compound  case  method  remark  substitution energy [eV]
orthorhombic MgGeN2  As_N center (site 2 of 2), substituted fraction x = 1/16  optB88-vdW  doubtful: it includes the strain energy of another functional's geometry  2.80